Computed values

formula	symmetry	theory	energy of formation [eV per atom]
Li<sub>4</sub>NiO<sub>6</sub>Sb	C2, monoclinic	r2SCAN+U	-1.9